DFT results

| compound | system | functional | remark | In 3d XPS binding energy shift vs. the mean over In atoms in the defect-free film [eV] |
|---|---|---|---|---|
| amorphous InGaZnO4 (cooled at 270 K/ps) | In atom (with a share of the trapped electrons; neighbours O at 2.06, 2.42 and 2.43 Å; nearest metal Zn at 3.14 Å; 2.84 Å from the defect) at interstitial H (charge -1; as a hydroxyl; nearest metals In at 2.6 Å, In at 2.7 Å, Ga at 2.8 Å, In at 2.8 Å and In at 3.0 Å) | HSE06 ΔSCF on r2SCAN geometries | not checked against measurements; a learned potential made the glass; metals trap two of the electrons, and in HSE06 such forms are almost never as stable as charge +1; includes a lasting rearrangement of the glass; without the cell's charged background, about 0.2 eV higher per unit of positive charge | -0.55 |